First-principles data

Ba₂SrNAs [P4/mmm] by optPBE-vdW (remark: without LO-TO splitting) -> highest optical phonon frequency at Γ 166 1/cm
RbHS [Cmcm] by HSE06 -> calculated VBM–CBM gap 4.15 eV
VGeP [I4mm] by PBEsol -> bulk modulus 151 GPa
Hg₄STe₃ [Cm] by sX-LDA -> calculated VBM–CBM gap 0.00 eV
LuRhF6 [R-3] by rev-vdW-DF2 (remark: doubtful) -> CBM effective mass 2.10 m_0
MgSeO₄ [Pmn2₁] by HSE06+BSE -> E_b (lowest direct exciton) 1.994 eV, E_opt (first bright exciton) 4.178 eV, real part of the complex refractive index at 589 nm with excitonic effects 1.758
Sc₂In₂N [R3̄m] by PBEsol -> resistivity–mean free path product in the basal plane 9.154 10⁻¹⁶ Ω m², ρ × λ parallel to the c axis 39.14 10⁻¹⁶ Ω m², ν (Hill average) 0.377
Ti₃Ni [P4/mmm], lattice fixed to that of Zr₃Ni by HSE06 -> density of states within about 0.2 eV of the Fermi energy 0.977 states/eV per atom, average band velocity magnitude at E_F 2.601 10⁵ m/s